Within r2SCAN molecular dynamics, the recoil ejection of ZnF from the surface of rearranged form of fluorinated wurtzite ZnO(10-10), with F (kick along the outward normal to the group ZnF as a whole with ligands that it shared with its neighbours, which has 3 Zn-F, 1 Zn-O and 1 F-Zn bonds to the surface and whose Zn lies 1.34 Å below the highest atom, 1.34 nm² cell at 0 K) (remark: not checked against measurements; may be off, as the trajectory didn't conserve energy well) is found to have an estimated final outward KE of escaped ZnF<sub>2</sub> following a recoil of 6.119 eV of 0.08 eV.